Computed values

compound & space group & system & functional & result \\
\hline
Ca1 Cl8 Mg1 Sr2 & Cmmm & - & TM & formation energy per atom -2.40 eV per atom \\
silver tetracyanoborate & P-43m & -1.6% uniaxial strain parallel to [001] & HSE06+BSE & electron–hole binding energy of the lowest direct excitonic state 1.915 eV; excitation energy of the lowest-lying bright excitonic state 4.318 eV; refractive index at λ = 589 nm from the Bethe–Salpeter equation 1.712 \\